## H interstitial in 3:1:2 (In:Si:Zn) amorphous In-Si-Zn oxide, N = 145 atoms, sample 5
HSE06 (relaxed in HSE06) results
remark: a learned potential made the glass; the activation energy is too high, to judge by measurements on In-Ga-Zn oxides; the highest saddle's energy is only estimated
E_m (long-range, from the deepest site), q = +1: 1.29 eV

## gaseous C2HF3, name: trifluoroethylene
G0W0@ωB97X-D3(BJ)//ωB97X-D3(BJ) results
remark: not checked against measurements
vertical ionization energy from occupied level 9 (counted from the HOMO, degenerate levels as one): 20.4 eV
vertical ionization energy from occupied level 10 (counted from the HOMO, degenerate levels as one): 22.1 eV
vertical ionization energy from occupied level 11 (counted from the HOMO, degenerate levels as one): 26.0 eV
vertical ionization energy from occupied level 12 (counted from the HOMO, degenerate levels as one): 38.8 eV
vertical ionization energy from occupied level 13 (counted from the HOMO, degenerate levels as one): 40.5 eV